Computed values

Task: estimate the vdW-DF3-opt2 result for Bi4CdSe7 (space group P-3m1).
Answer: V/N 27.7 Å3/atom

Task: estimate the r2SCAN+rVV10 result for NaGeCl3 (space group R3c).
Answer: calculated Eg 2.84 eV

Q: What does r2SCAN give for ZnHoSiH (space group P4/nmm, #129)?
A: The heat of formation is -0.58 eV per atom.

Task: estimate the r2SCAN result for ZnCuP (space group P6_3mc, #186).
Answer: heat of formation -0.18 eV per atom

Task: estimate the r2SCAN+rVV10 result for Lu5Pd2Bi (space group I4/mcm).
Answer: D_calc 11.26 g cm⁻³, energy above the convex hull of competing phases -7 meV/atom, cohesive energy of the solid 5.03 eV per atom and D(EF) 0.49 per eV per atom

Q: What does PBEsol give for ThPtAl (space group P-62m)?
A: The phonon contribution to the resistivity at T = 300 K along the best-conducting axis is 31.51 μΩ·cm, the resistivity anisotropy ρ_max/ρ_min is 1.72, the phonon contribution to the electrical resistivity at 77 K (Ziman formula) is 8.91 μΩ·cm, the temperature coefficient of resistivity (TCR) due to electron-phonon scattering at 300 K is 0.35 % per K, the Drude relaxation time at 300 K is 15.2 fs and the ħω_p (PBEsol) is 2.72 eV.

Q: What does r2SCAN+D4 give for Pt3P2S8 (space group P-3m1, #164)?
A: The minimum optical phonon frequency at q = 0 is 72 cm^-1, the highest optical phonon frequency for q → 0 including the nonanalytic term is 762 cm^-1 and the minimum principal static dielectric constant εs,min is 6.26.

Task: estimate the r2SCAN+rVV10 result for Ag2CdI4 (space group I-4).
Answer: calculated smallest direct band-gap energy Eg,dir 2.21 eV